First-principles data

Task: estimate the r2SCAN+rVV10 result for the sulfur-vacancy–nitrogen complex near the interface of amorphous-SiO₂-capped monolayer MoS₂ (distance to interface 1 = 1.5 Å, in 1L-MoS₂) (remark: one site in one model; the same calculation in HSE06 missed its lab check).
Answer: transition level above valence band of monolayer MoS2 (0/-1) 0.63 eV

Task: estimate the r2SCAN+rVV10 result for substitutional S on the O site near the interface of amorphous Al₂O₃ on monolayer MoS₂ (interface 1, depth 6.6 Å into a-Al₂O₃, 3 aluminum neighbors) (remark: one site in one model; a metastable level in HSE06; includes a wider rearrangement of the stack; the same calculation in HSE06 missed its lab check).
Answer: transition level above valence band of monolayer MoS2 (+2/+1) 1.19 eV